Simulation summary

HfTi₅Rh₆ intermetallic [Immm, No. 71] by r2SCAN → log moment slope with log volume 2.81, hydrostatic bulk modulus 198 GPa